Computed values

Compound, Symmetry, System, Method, Remark, Result
Ba3Zn4Ge2, C2/m, "neutral Ge vacancy, 27-atom cell", r2SCAN+SOC, "doubtful: the average over energy may be far from the value at the Fermi level itself, and can even change the other way", density of states within about 0.4 eV of the Fermi energy 0.606 states/eV per atom
Pt-Au compound PtAu3, "Pmm2, No. 25", -, DFT (LDA), -, density of states within about 0.4 eV of the Fermi energy 0.464 states/eV per atom
α-titanium, "P63/mmc, No. 194", -, DFT (LDA), -, density of states within about 0.4 eV of the Fermi energy 1.412 states/eV per atom
Sr-Ag-Sn compound SrAg6Sn2, "P4/mmm, No. 123", "neutral Sr vacancy, 36-atom cell", r2SCAN+SOC, -, density of states within about 0.4 eV of the Fermi energy 0.317 states/eV per atom
MgCo2P2, I4/mmm, "In substituting for Mg, 1 in 5", vdW-DF2, -, density of states within about 0.4 eV of the Fermi energy 0.617 states/eV per atom
Ru-Co-Rh-Al compound Ru3Co2RhAl6, "Cmmm, No. 65", -, DFT (r2SCAN), -, density of states within about 0.4 eV of the Fermi energy 0.482 states/eV per atom; G_VRH 125.1 GPa; E_VRH 312.9 GPa; ΔH_mix relative to RuCoAl2 (P4/mmm) and RuRhAl2 (P4/mmm) 7.584 meV/atom; Poisson's ratio (Hill) 0.250; polycrystalline longitudinal elastic wave velocity vl 7.079 km/s
ordered V7W0.5Mo0.5, "Cmmm, No. 65", -, r2SCAN+SOC, -, density of states within about 0.4 eV of the Fermi energy 1.393 states/eV per atom
Ag-Al compound Ag5Al, "Pmmn, No. 59", "neutral Ag vacancy (site 2 of 3), 24-atom cell", DFT (r2SCAN), -, density of states within about 0.4 eV of the Fermi energy 0.287 states/eV per atom
strontium niobium oxide (Sr2NbO4), "I4/mmm, No. 139", "neutral O vacancy (next to 1 Nb), 35-atom cell", OFR2, -, density of states within about 0.4 eV of the Fermi energy 0.312 states/eV per atom
Rh2PtIn, P4/mmm, "neutral Pt-on-Rh antisite, 32-atom cell", DFT-PBEsol, -, density of states within about 0.4 eV of the Fermi energy 0.913 states/eV per atom
lanthanum tin antimonide (La4SnSb2), "I-42d, No. 122", "neutral Sb vacancy, 28-atom cell", r2SCAN+D3(BJ), -, density of states within about 0.4 eV of the Fermi energy 0.951 states/eV per atom
CaZn4Ge3, P4/mmm, -, DFT (r2SCAN), -, density of states within about 0.4 eV of the Fermi energy 0.169 states/eV per atom
calcium palladium indium antimonide (Ca2Pd4InSb3), "P-4m2, No. 115", "neutral Pd-on-Ca antisite defect, 30-atom cell", DFT (r2SCAN), -, density of states within about 0.4 eV of the Fermi energy 0.466 states/eV per atom
gold silver antimonide (Au4Ag7Sb), "C2/m, No. 12", "neutral Ag vacancy (site 2 of 4), 36-atom cell", DFT (r2SCAN), -, density of states within about 0.4 eV of the Fermi energy 0.252 states/eV per atom
Zr3IrN, Cmcm, "Nb substituting for Zr (15-fold site), 1 in 18", r2SCAN+SOC, -, density of states within about 0.4 eV of the Fermi energy 0.532 states/eV per atom
Y-Co-Ni-Sn compound YCo3NiSn6, "Cm, No. 8", -, DFT-PBEsol, -, density of states within about 0.4 eV of the Fermi energy 0.604 states/eV per atom; ΔH_mix relative to YCo4Sn6 (I-42m) and YNi4Sn6 (I-42m) 3.258 meV/atom
Ba-Pd-Bi compound Ba5Pd2Bi, "Fmmm, No. 69", "neutral Bi-on-Pd antisite defect, 32-atom cell", vdW-DF3-opt2, -, density of states within about 0.4 eV of the Fermi energy 0.793 states/eV per atom
calcium iridium oxide (Ca5Ir3O12), "P-62m, No. 189", -, vdW-DF-cx, -, density of states within about 0.4 eV of the Fermi energy 0.523 states/eV per atom
Cr3Ti3CN5, "P3m1, No. 156", "neutral Cr vacancy (site 3 of 3), 48-atom cell", DFT (LDA), not the ground state, density of states within about 0.4 eV of the Fermi energy 0.638 states/eV per atom; spin polarisation of the electronic states near the Fermi level 37.57 %; M_tot per cell 21.64 Bohr magnetons; maximum site-projected spin moment 2.375 Bohr magnetons
Sc4SSe5, C2/m, -, DFT-PBEsol, -, density of states within about 0.4 eV of the Fermi energy 0.181 states/eV per atom
Ca3Ag8Ga, Cm, "neutral Ag vacancy (site 2 of 4), 36-atom cell", DFT (LDA), -, density of states within about 0.4 eV of the Fermi energy 0.425 states/eV per atom
iridium oxide, "P42/mnm, No. 136", "Cr substituting for Ir, 1 in 8", DFT-PBEsol, -, density of states within about 0.4 eV of the Fermi energy 0.447 states/eV per atom; spin polarisation of the electronic states near the Fermi level 8.22 %; M_tot per cell 1.512 Bohr magnetons; maximum site-projected spin moment 2.080 Bohr magnetons
ordered MoVS1.5Te2.5, "P3m1, No. 156", -, SOGGA, -, density of states within about 0.4 eV of the Fermi energy 0.380 states/eV per atom; spin polarisation of the electronic states near the Fermi level -19.56 %; maximum site-projected spin moment 0.863 Bohr magnetons
Mg14ZrNi, P-6m2, "neutral Mg vacancy (next to 10 Mg and 2 Zr), 32-atom cell", optB88-vdW, -, density of states within about 0.4 eV of the Fermi energy 0.538 states/eV per atom
Mo-Cr-Ir compound Mo2CrIr5, "Amm2, No. 38", "neutral C interstitial defect, 32-atom cell", MS0, -, density of states within about 0.4 eV of the Fermi energy 0.620 states/eV per atom
1T-HfTe2, P-3m1, "Sb substituting for Hf, 1 in 9", hybrid DFT (HSE06), doubtful, density of states within about 0.4 eV of the Fermi energy 0.215 states/eV per atom
β-Ti3Au, Pm-3n, "Nb substituting for Au, 1 in 8", hybrid DFT (HSE06), -, density of states within about 0.4 eV of the Fermi energy 0.797 states/eV per atom
yttrium nickel arsenide (YNi4As2), "P42/mnm, No. 136", "neutral As vacancy, 28-atom cell", hybrid DFT (HSE06), -, density of states within about 0.4 eV of the Fermi energy 0.497 states/eV per atom
Sc-Ir-Ni-Cu compound Sc4IrNiCu2, "R-3m, No. 166", "neutral Sc-on-Cu antisite defect, 32-atom cell", hybrid DFT (HSE06), -, density of states within about 0.4 eV of the Fermi energy 0.532 states/eV per atom
CV2, "P-3m1, No. 164", -, MS0, -, density of states within about 0.4 eV of the Fermi energy 0.491 states/eV per atom
Ta4Nb4AsP7, Cm, "neutral Nb vacancy (site 4 of 4), 32-atom cell", DFT (r2SCAN), -, density of states within about 0.4 eV of the Fermi energy 0.350 states/eV per atom
Ti-Ta-Nb compound TiTa2Nb6, "C2/m, No. 12", "neutral Ta vacancy, 36-atom cell", DFT (r2SCAN), -, density of states within about 0.4 eV of the Fermi energy 1.328 states/eV per atom